Formula  System  Functional  σn at ε = 0% [GPa]  σn at ε = 3% [GPa]  σn at ε = 6% [GPa]  σn at ε = 9% [GPa]  σn at ε = 12% [GPa]
(11-21)[1-100] symmetric tilt grain boundary in hcp Ru  pulled along its normal at 0 K with the lateral lattice held, 40-site bicrystal 4.7 Å across at its narrowest with boundaries 13 Å apart, 450 eV cutoff, strain counted from the clean bicrystal's length, tension positive  r²SCAN  -0.2  14.7  25.5  32.7  35.3